crystal & space group & system & functional & result \\
\hline
GeN4Si2 & Cc & point defect C_{N} (site 2 of 4), with 6.25% carbon & HSE06@PBE & calculated energy gap between occupied and unoccupied states 2.242 eV; net spin magnetic moment per cell 1 μ_B; highest spin moment of any atom 0.227 μ_B \\
Ga3InSSe3 & P3m1 & point defect Se_{S}^{0}, 32-atom simulation cell & rev-vdW-DF2 & calculated energy gap between occupied and unoccupied states 0.615 eV \\